Computed values

| Formula | System | Theory | Result |
|---|---|---|---|
| ZrO2 with the monoclinic P21/c structure, Ca acceptors on 3.12% of the cation sublattice, O-site vacancies (1.56%) providing charge compensation | clamped to the polar phase's (001) plane at +1% biaxial strain, in its own lowest orientation, one quasi-random Zr31CaO63 cell | r²SCAN+rVV10 | mean Bader charge of Ca 1.57 e; mean Bader charge of Zr 2.68 e; mean Bader charge of O -1.34 e |
| polar orthorhombic (Pca21) Hf0.5Zr0.5O2 with Ca on 3.12% of the cation sites and compensating vacancies on 1.56% of the O sites | clamped to the polar phase's (111) plane at -3% biaxial strain, in its own lowest orientation, one quasi-random Zr16Hf15CaO63 cell | r²SCAN+rVV10 | mean Bader charge of Ca 1.57 e; mean Bader charge of Hf 2.72 e; mean Bader charge of Zr 2.68 e; mean Bader charge of O -1.35 e |